Simulation summary

Li2NbVO4 (P63/mmc, #194) | r2SCAN (remark: the magnetic order is undecided) | maximum local moment m_max: 1.41 μ_B | magnetisation μ_0M: 0.00 T